[r²SCAN] ScZrZn2 in Fm-3m: volume = 18.4 Å³/atom